Simulation summary

- brookite TiO<sub>2</sub>: r²SCAN (remark: doubtful: it includes the strain energy of another functional's geometry) energy difference ΔE relative to the anatase polymorph 4.75 meV per atom